Y2Ni2Ga in Immm, (011) surface, no spin | r²SCAN | work function 2.90 eV
Nd2ScSi2 in P4/mbm, (100) slab | r²SCAN | work function 3.36 eV
Na2Hg2Se3 in C2/c | a fit to the RPA's screening (on r2SCAN's bands) | inverse screening radius 1.11 Å⁻¹
La6MgCo2 in Immm | r²SCAN | cell volume per atom 29.4 Å³ per atom
Cu2GeTe2S in Imm2 | r2SCAN+rVV10 | calculated density 5.76 g/cm^3 | energy relative to competing phases 57 meV atom⁻¹ | cohesive energy per atom 3.56 eV/atom | Fermi-level density of states 0.21 per eV per atom
FeCo6Ga5 in Cmmm | r²SCAN | formation energy -0.19 eV/atom
BeAlB in F-43m, (111) slab | RPBE | ΔE_ads(OH) at the RPBE level -1.48 eV
MnFe3Al4 in P4/mmm, (104) slab | r²SCAN (remark: on (104), O next to Al, H to Al and Fe) | r²SCAN barrier height ΔE‡ for dissociating adsorbed H2O 0.56 eV | ΔE‡_diss from H2O(g) (r²SCAN) 0.19 eV | transition-state energy E_TS for dissociative adsorption of H2O (r²SCAN) 0.192 eV
indium oxyhydroxide in Pmn2_1 | the study of doping limits (r2SCAN, against HSE06's band edges) | n-type Fermi-level pinning position below the conduction band edge -0.38 eV
Zn2SeO5 in C2/c | r²SCAN | calculated density 5.88 g/cm^3 | energy relative to competing phases 113 meV atom⁻¹ | cohesive energy per atom 3.50 eV/atom
In3Al8BiSb12 in P1 | HSEsol | calculated electronic band gap 0.67 eV
BaMgO2 in R-3m | r²SCAN | calculated electronic band gap 2.57 eV
DyMg2Ru in Pnma, (010) surface | the study of adsorption in HSE06+D4 (starting from r2SCAN's structures) | energy of adsorption of hydrogen from D4-corrected HSE06 -1.03 eV | energy of adsorption of nitrogen from D4-corrected HSE06 -1.01 eV | ΔE_H* − ΔE_N* at the HSE06-D4 level -0.02 eV
HgCd4S5 in R3m | optB86b-vdW | cell volume per atom 25.5 Å³ per atom
orthorhombic perovskite calcium ruthenium trioxide | r²SCAN | G-modulus 83 GPa | Young's modulus 219 GPa
Ca3Ti2O7 in I4/mmm | r2SCAN+rVV10 | total magnetic moment per atom 0.00 μ_B/atom
CeHf7O16 in P-1, neutral Ce vacancy, Ce-rich | r²SCAN | formation enthalpy 14.51 eV
ScNbN2 in R-3m | r²SCAN | calculated density 6.32 g/cm^3 | cohesive energy per atom 6.74 eV/atom | Fermi-level density of states 0.361 per eV per atom
Pb4InTe5 in C2/m | r2SCAN+rVV10 | calculated density 7.89 g/cm^3 | energy relative to competing phases 33 meV atom⁻¹ | cohesive energy per atom 3.18 eV/atom | Fermi-level density of states 0.30 per eV per atom
MgZrO3 in R-3 | G0W0 with the Bethe-Salpeter equation (from r2SCAN) | calculated optical energy gap from BSE on top of G0W0 5.97 eV | lowest zero-momentum exciton energy E_X (G0W0/BSE) 5.98 eV | calculated E_b of the optical-gap exciton 1.06 eV
MgTaN2 in I41/amd | r²SCAN | elongation of the Wulff polyhedron 1 | equilibrium crystal shape (ECS) flatness 1.1 | fractional area of the dominant set of symmetry-equivalent faces on the Wulff polyhedron 60.3 % | Wulff-averaged surface energy 1.43 J m-2 | E_form (5 nm NP) -1.157 eV/atom | Wadell sphericity of the Wulff polyhedron 0.81
Sc3AsSe2 in Immm | HSE06 with spin-orbit coupling | calculated electronic band gap 0.00 eV
Fe3GaGe2 in P6/mmm, double counting: fixed, kelvin: 600 | r2SCAN+DMFT at 600 K with a fixed double counting | proportion of states on the magnetic ions at the poorer edge of the DMFT band gap, defined as 0 if the gap is absent or set by a broad band 0.00 %
La3ScO6 in R-3 | r²SCAN | calculated smallest direct gap 4.52 eV